Calculated properties

Formula & Symmetry & Functional & Calculated band gap [eV] \\
\hline
FeSc2TaS6 & I41/amd & r²SCAN+rVV10 & 0.0 \\
rhombohedral MgScN & R-3m & r2SCAN & 0.0 \\